| Formula | Symmetry | Method | Remark | Formation enthalpy [eV per atom] |
|---|---|---|---|---|
| MoSSe | P-3m1 | DFT-LDA | doubtful: it includes the strain energy of another functional's geometry | -0.9 |